Calculated properties

MoTcFeB2 in No. 65 / PBE / density: 8.76 g cm⁻³ / energy above the lowest-energy combination of other phases: 16 meV/atom / cohesive energy of the solid: 6.52 eV per atom / total DOS at the Fermi energy: 0.65 per eV per atom